Computed values

We ran HSE06 on a Cl–P defect pair (Cl_C–P_Si) in 4H-carborundum (P63mc) (remark: Cl_C–P_Si(+4) may not be converged) and found that its binding energy (positive if they attract) (Fermi level at the valence band's top) is -2.02 eV.
We ran HSE06 on a F–Sr defect pair (F_O–Sr_Hf) in monoclinic hafnium dioxide (P21/c) (remark: the host may rearrange around F_O–Sr_Hf(+2); a lower state of F_O–Sr_Hf(+2) may be missing; the host may rearrange around Sr_Hf(+2)) and found that its binding energy (positive if they attract) (Fermi level at the host's own trapped hole's level) is 0.14 eV.
When an Al–Ti defect pair (Al_Zr–Ti_Hf) in ordered Hf0.5Zr0.5O2 (Pc) (ordered alloy phase) is calculated with HSE06 (remark: the host may rearrange around Al_Zr–Ti_Hf(+2); the host may rearrange around Al_Zr(+1)), the binding energy (positive if they attract) (Al_Zr(+1) + Ti_Hf(+1) → Al_Zr–Ti_Hf(+2)) is 0.14 eV.
We ran r2SCAN on a N–P defect pair (N_P–P_In) in indium(III) phosphide and found that its binding energy (positive if they attract) (N_P(0) + P_In(+2) → N_P–P_In(+2)) is -0.12 eV and its binding energy (positive if they attract) (N_P(0) + P_In(0) → N_P–P_In(0)) is 0.64 eV.
When a Ca–vacancy defect pair (Ca_Al–V_Al) in aluminium nitride is calculated with PBE0 (remark: Ca_Al–v_Al(+1) can rearrange into a lower defect; the host may rearrange around Ca_Al–v_Al(+1); Ca_Al–v_Al can rearrange into a lower defect; v_Al can rearrange into a lower defect), the binding energy (positive if they attract) (Ca_Al(0) + v_Al(+1) → Ca_Al–v_Al(+1)) is 1.83 eV.
When a C–Na defect pair (C_Si–Na_i) in quartz (silicon dioxide) (P3221) is calculated with HSE06 (remark: the host may rearrange around C_Si–Na_i(-2); some electrons of C_Si–Na_i(-2) may be the host's own; C_Si–Na_i can rearrange into a lower defect; some electrons of C_Si(-2) may be the host's own; the host may rearrange around C_Si(-2); the host may rearrange around Na_i(-1)), the binding energy (positive if they attract) (Fermi level at the conduction band's bottom) is 2.05 eV.
When a N–F defect pair (N_O–F_i) in indium gallium zinc oxide (P2/m) (ordered alloy phase) is calculated with HSE06 (remark: N_O–F_i(0) can rearrange into a lower defect; the host may rearrange around N_O–F_i(0); N_O–F_i can rearrange into a lower defect; F_i can rearrange into a lower defect), the binding energy (positive if they attract) (N_O(0) + F_i(0) → N_O–F_i(0)) is 1.32 eV.
We ran r2SCAN on a F–P defect pair (F_O–P_Si) in zirconium orthosilicate (I41/amd) and found that its binding energy (positive if they attract) (F_O(+1) + P_Si(+1) → F_O–P_Si(+2)) is -1.17 eV.
We ran HSE06 on Nb on Zr's site next to Sr on Zr's site in monoclinic ZrO2 (P21/c) (remark: the host may rearrange around Sr_Zr(0)) and found that its binding energy (positive if they attract) (between neutral defects) is 2.75 eV.
We ran HSE06 on a B–Te defect pair (B_Si–Te_Si) in elemental silicon and found that its binding energy (positive if they attract) (B_Si(-1) + Te_Si(+2) → B_Si–Te_Si(+1)) is 0.92 eV and its binding energy (positive if they attract) (B_Si(-1) + Te_Si(+1) → B_Si–Te_Si(0)) is 0.61 eV.
We ran r2SCAN on a P–vacancy defect pair (P_Si–V_Hf) in hafnium orthosilicate (I41/amd) (remark: P_Si–v_Hf(-5) may not be converged; P_Si–v_Hf can rearrange into a lower defect; v_Hf(-4) may not be converged) and found that its binding energy (positive if they attract) (P_Si(-1) + v_Hf(-4) → P_Si–v_Hf(-5)) is 0.12 eV.
When a vacancy–vacancy defect pair (V_Se–V_W) in 2H-tungsten(IV) selenide (P63/mmc) is calculated with HSE06, the binding energy (positive if they attract) (Fermi level at the valence band's top) is 2.21 eV and the binding energy (positive if they attract) (between neutral defects) is 2.21 eV.
We ran HSE06 on a vacancy–H defect pair (V_Al–H_i) in θ-aluminium oxide (remark: v_Al(-3) may not be converged) and found that its binding energy (positive if they attract) (Fermi level at mid-gap) is 3.14 eV.
When P on N's site next to Sn on Ga's site in wurtzite GaN (P63mc) is calculated with HSE06, the binding energy (positive if they attract) (Fermi level at the valence band's top) is -0.28 eV, the binding energy (positive if they attract) (Fermi level at mid-gap) is -0.12 eV, the binding energy (positive if they attract) (Fermi level at the conduction band's bottom) is -0.12 eV and the binding energy (positive if they attract) (between neutral defects) is -0.12 eV.
We ran r2SCAN on a B–H defect pair (B_Si–H_i) in zinc-blende Si0.5Ge0.5 (ordered alloy phase) (remark: B_Si–H_i(0) can rearrange into a lower defect; B_Si(-1) can rearrange into a lower defect) and found that its binding energy (positive if they attract) (B_Si(-1) + H_i(+1) → B_Si–H_i(0)) is 0.91 eV.
We ran r2SCAN on a vacancy–F defect pair (V_Ca–F_i) in alpha-calcium difluoride (remark: the host may rearrange around v_Ca–F_i(+1); the host may rearrange around v_Ca(+1); a lower state of v_Ca(+1) may be missing) and found that its binding energy (positive if they attract) (v_Ca(+1) + F_i(0) → v_Ca–F_i(+1)) is 0.93 eV.